Simulation summary

crystal, system, functional, remark, result
SiO2(10-10) face of α-quartz with a vicinal silanol density of 7.6 per nm², "reaction O-H* + WF6 → O-WF5* + HF (first ligand exchange), cell cross-section 1.31 nm² parallel to the surface", HSE06-D3(BJ)//r2SCAN+rVV10, not checked against measurements, "reactant adsorption energy (negative if bound) -0.36 eV; reaction energy from separated reactants to separated products 0.03 eV; E_rxn with the gaseous product still adsorbed, relative to the separated reactants 0.17 eV; desorption energy of the gaseous product -0.14 eV"
"Ge(100)-(2×1), with one H on each dimer atom", "reaction Ge-H* + Si2Cl6 → Ge-Si(SiCl3)Cl2* + HCl (ligand exchange on a hydrogen-ended surface; SiCl3 = trichlorosilyl), 1.28 nm² cell", RPBE//r2SCAN+rVV10, not checked against measurements, "reactant adsorption energy (negative if bound) 0.64 eV; reaction energy from separated reactants to separated products 0.91 eV; E_rxn at the most stable site found (separated products vs. separated reactants) 0.79 eV; E_rxn with the gaseous product still adsorbed, relative to the separated reactants 1.43 eV; desorption energy of the gaseous product -0.53 eV"